Calculated properties

crystal & symmetry & functional & polycrystalline shear modulus G [GPa] & isotropic Young's modulus [GPa] & isotropic Poisson's ratio & C11 [GPa] & C12 [GPa] & C13 [GPa] \\
\hline
V2GeC & P63/mmc & PBE0 & 124 & 314 & 0.260 & 333 & 157 & 155 \\